Compound & Case & Functional & Density of states at the Fermi level [states/eV per atom] & Spin polarization near the Fermi level [%] & Maximum local spin moment [Bohr magnetons] \\
\hline
MnFeBr$_4$ & sheet, uniaxial ΔL/L$_0$ = +2% along the in-plane direction orthogonal to a shortest lattice vector & RPBE & 0.841 & -100 & 4.361 \\